DFT results

Q: What does HSE06-D3(BJ)//r²SCAN+rVV10 with a CCSD(T) cluster correction give for the reaction P(SiH3)3(g) → P(SiH3)2* + SiH3* (dissociative adsorption) at two bonded surface atoms (bare Si and bare Si) on otherwise H-passivated Si(110) surface (lateral cell area of 1.25 nm²) (remark: not checked against measurements)?
A: The reactant adsorption energy (negative if bound) is -1.30 eV and the E(product) − E(separated reactants) is -2.39 eV.

Q: What does rev-vdW-DF2//r²SCAN+rVV10 give for the etch step (*N)2(*NH)SnF + HF(g) → (*N)2SnF2···*NH2 (HF adding across the Sn-N back bond (to *NH); Sn in place of the reacting Si atom) on β-Si3N4(0001) with 6.0 × 10¹⁴ NH2/cm² and 6.0 × 10¹⁴ NH/cm² (1.50 nm² slab model) (remark: not checked against measurements)?
A: The E_ads of the reactant (negative if bound) is -0.74 eV and the energy change on forming the product from the separated reactants is -1.11 eV.

Task: estimate the r²SCAN+rVV10 result for the reaction O-H* + HfCl4 → O-HfCl3* + HCl (first ligand exchange) on hydroxylated α-Al2O3(0001), with 5.1 terminal OH and 5.1 bridging OH per nm² (lateral cell size 1.37 nm²) (remark: not checked against measurements; includes a rearrangement of the surface; other bonds change too).
Answer: E_ads before reaction (negative = bound) -2.11 eV

Task: estimate the rev-vdW-DF2//r²SCAN+rVV10 result for the reaction O-H* + SiMe3(OEt) → O-SiMe2(OEt)* + CH4 (first ligand exchange) on SiO2(101) surface (α-cristobalite) bearing 4.9 OH/nm² as single silanols (lateral cell area of 1.63 nm²) (remark: not checked against measurements).
Answer: reactant adsorption energy (negative if bound) -0.82 eV, reaction energy ΔE, separated reactants → separated products -1.85 eV, energy change from separated reactants to products still adsorbed on the surface -2.00 eV and desorption energy of the gaseous product 0.15 eV

Q: What does HSE06-D3(BJ)//r²SCAN+rVV10 give for the reaction O-MoCl4* + H2O → O-MoCl3(OH)* + HCl (co-reactant's ligand exchange; following O-H* + MoCl5 → O-MoCl4* + HCl; the grafted Mo is bonded to two O of the surface) on m-HfO2(-111) surface with mixed hydroxylation, 2.3 bridging and 2.3 terminal OH per nm² (lateral cell area of 1.31 nm²) (remark: not checked against measurements)?
A: The reactant adsorption energy (negative if bound) is -1.39 eV, the reaction energy ΔE, separated reactants → separated products is 0.50 eV, the energy of the separated products relative to the separated reactants, at the best site found is 0.00 eV, the energy change from separated reactants to products still adsorbed on the surface is 0.17 eV and the desorption energy of the gaseous product is 0.33 eV.

Task: estimate the RPBE//r²SCAN+rVV10 result for the reaction PH3(g) → PH2* + H* (dissociative adsorption) at the two atoms of one dimer (bare Ge and bare Ge) on clean Si(001)-2x1 surface whose first and second atomic layers are Ge (lateral cell area of 2.36 nm²) (remark: not checked against measurements).
Answer: reactant adsorption energy (negative if bound) -0.38 eV and E(product) − E(separated reactants) -0.78 eV

Q: What does rev-vdW-DF2//r²SCAN+rVV10 give for the reaction O-H* + SnBr4 → O-SnBr3* + HBr (first ligand exchange) on hydroxylated wurtzite ZnO(0001) with 5.6×10¹⁴ cm⁻² bridging OH groups (lateral cell area of 1.08 nm²) (remark: not checked against measurements; the polar slab has an unscreened field)?
A: The reactant adsorption energy (negative if bound) is -2.47 eV, the reaction energy ΔE, separated reactants → separated products is -0.06 eV, the energy of the separated products relative to the separated reactants, at the best site found is -1.05 eV, the energy change from separated reactants to products still adsorbed on the surface is -0.42 eV and the desorption energy of the gaseous product is 0.36 eV.

Q: What does r²SCAN+rVV10 give for the etch step HF(g) → F (on 1 W) + H (on 2 W) (HF breaking its H-F bond) on clean W(110) (A = 1.13 nm² per surface cell) (remark: not checked against measurements)?
A: The reactant adsorption energy before reaction (negative means binding) is -0.41 eV and the energy of the product relative to the separated reactants is -2.03 eV.

Task: estimate the ωB97M-V//r²SCAN+rVV10 result for the reaction O-H* + MoO2Cl2 → O-MoO2Cl* + HCl (first ligand exchange) on anatase TiO2(001) surface hydroxylated with 4.7 singly coordinated (terminal) OH per nm² (lateral cell area of 1.28 nm²) (remark: not checked against measurements; a more strongly bound state lies off this path).
Answer: reactant adsorption energy (negative if bound) -0.88 eV

Q: What does r²SCAN+rVV10 give for the reaction SiCl2(g) + H* → SiHCl2* (insertion in a surface bond) at a surface Ge atom on H-passivated Ge(110) (lateral cell area of 1.36 nm²) (remark: not checked against measurements)?
A: The reactant adsorption energy (negative if bound) is -0.64 eV and the E(product) − E(separated reactants) is -2.10 eV.

Task: estimate the r²SCAN+rVV10 result for the reaction SiCl3CH3(g) → SiCl2CH3* + Cl* (dissociative adsorption) at two neighbouring top atoms (bare C and bare C) on otherwise H-covered 4H-SiC(000-1) (0.98 nm² cell) (remark: not checked against measurements).
Answer: reactant adsorption energy (negative if bound) -0.43 eV and E(product) − E(separated reactants) -2.37 eV

Task: estimate the RPBE//r²SCAN+rVV10 result for the reaction O-SiH2(NHtBu)* + H2O → O-SiH2(OH)* + tBuNH2 (co-reactant's ligand exchange; following O-H* + SiH2(NHtBu)2 → O-SiH2(NHtBu)* + tBuNH2; the grafted Si is bonded to one O of the surface) on amorphous InGaZnO4 surface with an OH density of 6.9 nm⁻² (lateral cell area of 1.16 nm²) (remark: not checked against measurements; one patch of a glass that a learned potential made).
Answer: reactant adsorption energy (negative if bound) -0.15 eV, reaction energy ΔE, separated reactants → separated products -0.71 eV, energy change from separated reactants to products still adsorbed on the surface -0.26 eV and desorption energy of the gaseous product -0.45 eV

Q: What does HSE06-D3(BJ)//r²SCAN+rVV10 give for the reaction H(g) + Cl* → HCl(g) (abstraction by a radical) at a surface Si atom on Cl-terminated Si(001)-(2×1) with a subsurface P neighbour (one atom, just below the reaction site) (lateral cell area of 2.36 nm²) (remark: not checked against measurements; its electronic state is in doubt)?
A: The reactant adsorption energy (negative if bound) is -0.02 eV, the reaction energy ΔE, separated reactants → separated products is -1.26 eV and the energy change from separated reactants to products still adsorbed on the surface is -1.41 eV.

Task: estimate the RPBE//r²SCAN+rVV10 result for the ligand transfer F* + SiCl2(CH3)2 → Cl* + SiFCl(CH3)2, which hands Cl to a top Hf atom (originally bonded to 6 F) on non-crystalline HfF4 (A = 1.39 nm² per surface cell) (remark: not checked against measurements; one site of one small amorphous model).
Answer: reactant adsorption energy before reaction (negative means binding) 0.05 eV, overall reaction energy, separated reactants to separated products -0.07 eV, reaction energy with products still adsorbed, relative to the separated reactants 0.28 eV and product desorption energy -0.36 eV

Task: estimate the rev-vdW-DF2//r²SCAN+rVV10 result for the reaction AsH3(g) → AsH2* + H* (dissociative adsorption) at the two atoms of one dimer (bare Si and bare Si) on clean Si(001)-(2×1) with a single substitutional Sb in the top layer, at the nearest equivalent site not directly bonded to the reaction site (lateral cell area of 2.36 nm²) (remark: not checked against measurements).
Answer: reactant adsorption energy (negative if bound) -0.79 eV and E(product) − E(separated reactants) -2.33 eV

Q: What does r²SCAN+rVV10 give for the reaction PH3(g) → PH2* + H* (dissociative adsorption; PH2 goes to the Si atom and H to the Ge atom) at the two atoms of one dimer (bare Si and bare Ge) on clean (2×1)-reconstructed Si0.75Ge0.25(001) under −1.0% epitaxial strain, matched to Si (lateral cell area of 2.36 nm²) (remark: not checked against measurements; one random arrangement of the alloy)?
A: The reactant adsorption energy (negative if bound) is -1.30 eV and the E(product) − E(separated reactants) is -1.89 eV.

Task: estimate the HSE06-D3(BJ)//r²SCAN+rVV10 result for the ligand transfer F* + Al(CH3)3 → CH3* + AlF(CH3)2, which hands CH3 to the added Al atom (originally bonded to 5 F) on α-AlF3(01-12) carrying one AlF3 adspecies (A = 1.92 nm² per surface cell) (remark: not checked against measurements).
Answer: reactant adsorption energy before reaction (negative means binding) -1.84 eV, overall reaction energy, separated reactants to separated products -0.33 eV, reaction energy with products still adsorbed, relative to the separated reactants -2.35 eV and product desorption energy 2.01 eV